- Pb3Sn2Si3 in Amm2, (001) biaxial strain, ε = +1.5%: PET-MAD-S 1.6 (machine-learned potential) strain energy 2.953 meV atom⁻¹, average in-plane stress (tensile positive) 0.991 GPa
- ZrCu2Sn in P63/mmc: hybrid DFT (HSE06) theoretical band-gap energy 0.00 eV
- Ti3Mo5 in P4/mmm, +2.4% biaxial strain in the (110) plane, other dimensions held: DFT (r2SCAN) nearest-neighbor distance averaged over all atoms 2.705 angstrom, shortest center-to-vertex distance in the Ti coordination polyhedron 2.736 angstrom, d_max from Ti to its first coordination shell 3.202 angstrom
- ordered SnS0.2Se0.6Te0.2 in I4mm: r2SCANh (remark: doubtful) theoretical smallest valence-to-conduction band gap at the same k-point 0.454 eV